Formula & System & Functional & Remark & Result \\
\hline
clean W(110) & inhibitor layer of trimethoxy(propyl)silane (bound by Si(nPr)(OMe)3 → SiC5H13O2* + CH2O* + ½ H2), 1.48 nm² cell & RPBE//r2SCAN+rVV10 & r2SCAN+rVV10 missed its lab check on layers' densities and losses; its electronic state is in doubt & saturation uptake per unit area, until sites run out or further molecules gain over 1.8 eV less than the first 1.3 molecules per nm² \\
bare Mo(110) & inhibitor layer of C6H6 (bound by C6H6 → C6H5* + ½ H2), 1.54 nm² cell & r2SCAN+rVV10 & this method missed its lab check on layers' densities and losses & saturation uptake per unit area, until sites run out or further molecules gain over 2.0 eV less than the first 2.6 molecules per nm² \\
bare TiN(100) surface & inhibitor layer of diethyl sulfide (bound by Et2S → C2H5S* + C2H5*), 1.78 nm² cell & rev-vdW-DF2//r2SCAN+rVV10 & r2SCAN+rVV10 missed its lab check on layers' densities and losses & saturation uptake per unit area, until sites run out or further molecules gain over 0.5 eV less than the first 2.2 molecules per nm² \\
amorphous SiO$_2$ with 4.1 OH per 100 Å² of surface & inhibitor layer of butanethiol (bound by BuSH + OH* → C4H9S* + H2O), 1.45 nm² cell & ωB97M-V//r2SCAN+rVV10 & r2SCAN+rVV10 missed its lab check on layers' densities and losses; one patch of a glass that a learned potential made; the full layer is unfavourable at 200 °C and 100 Pa; the slab has a lower form; this layer may not form & saturation uptake per unit area, until sites run out or further molecules gain over 0.5 eV less than the first 3.4 molecules per nm² \\
clean Cu(111) & inhibitor layer of pinacolborane (bound by HBpin → BC6H12O2* + ½ H2), 1.48 nm² cell & rev-vdW-DF2//r2SCAN+rVV10 & r2SCAN+rVV10 missed its lab check on layers' densities and losses & saturation uptake per unit area, until sites run out or further molecules gain over 0.5 eV less than the first 2.7 molecules per nm² \\
clean Ru(0001) & inhibitor layer of butanal (bound by butanal → C4H7O* + ½ H2), 1.57 nm² cell & optB88-vdW//r2SCAN+rVV10 & r2SCAN+rVV10 missed its lab check on layers' densities and losses & saturation uptake per unit area, until sites run out or further molecules gain over 1.3 eV less than the first 4.4 molecules per nm² \\
amorphous HfO$_2$ with 6.7 × 10¹⁴ F atoms/cm² & inhibitor layer of (dimethylamino)trimethylsilane (bound by SiMe3(NMe2) + F* → C2H6N* + SiC3H9F), 1.19 nm² cell & rev-vdW-DF2//r2SCAN+rVV10 & r2SCAN+rVV10 missed its lab check on layers' densities and losses; another form might fill its gaps; one patch of a glass that a learned potential made; the slab has a lower form; this layer may not form & saturation uptake per unit area, until sites run out or further molecules gain over 0.8 eV less than the first 3.3 molecules per nm² \\
amorphous Al$_2$O$_3$ with 7.2 OH per 100 Å² of surface & inhibitor layer of butylamine (bound by BuNH2 + OH* → C4H10N* + H2O), 1.11 nm² cell & r2SCAN+rVV10 & this method missed its lab check on layers' densities and losses; one patch of a glass that a learned potential made; some protons have moved; the full layer is unfavourable at 200 °C and 100 Pa; the slab has a lower form & saturation uptake per unit area, until sites run out or further molecules gain over 0.5 eV less than the first 3.6 molecules per nm² \\